Simulation summary

rhombohedral CaO4Pu (R-3m) | DFT-HSE06 | maximum atom-resolved spin moment 2.369 μB
orthorhombic Bi4Cd3Hf4Mg (Amm2) | DFT-r2SCAN | cell parameter a 6.320 Å | b 6.321 Å | unit-cell edge length c 14.82 Å | theoretical density 10.72 g/cc | mean nearest-neighbor separation 3.061 Å
V4Pd3Pt (Fmm2) | MACE-MPA-0 (machine-learned potential) | volume 14.3 Å³ per atom
monoclinic SiO2 (silicon dioxide) (Cc) | DFT-HSE06 | shortest Si nearest-neighbour distance 1.602 Å | longest Si bond length in the first coordination shell 1.610 Å
CsCl-type BiTh | WC (remark: doubtful: it includes the strain energy of another functional's geometry) | energy relative to the ordered R-3m structure -303.6 meV per atom
HfTiS3Se (Pm), +1.5% biaxial strain in the (100) plane, other dimensions held | rev-vdW-DF2 | strain energy Es 4.149 meV per atom | mean in-plane normal stress in the tension-positive convention 2.278 GPa
tetragonal Al2FeHgRh4 (P4/mmm) | DFT-PBEsol | elastic stiffness coefficient c13 173.9 GPa | elastic stiffness coefficient c33 272.9 GPa | elastic stiffness coefficient c44 106.8 GPa | maximum atom-resolved spin moment 3.226 μB | Hill-averaged Poisson ratio 0.329 | longitudinal sound velocity vl (polycrystalline) 5.410 km s⁻¹
monoclinic NiRu5Si6 (C2/m), +2% uniaxial strain along [010], other dimensions held | DFT-r2SCAN | mean nearest-neighbor separation 2.488 Å | shortest Ni nearest-neighbour distance 2.469 Å | longest Ni bond length in the first coordination shell 2.511 Å